Simulation summary

compound  space group  theory  result
SnCl3  C2/m, no. 12  rVV10  cell volume per atom 33.4 Å³/atom
Al3B2Sb5  R3m, no. 160  r2SCAN  D_calc 4.735 g/cm3; average nearest-neighbor distance ⟨dNN⟩ 2.446 angstrom; a 4.104 angstrom; unit-cell parameter c 51.32 angstrom; mean first-shell distance at the Sb site 2.513 angstrom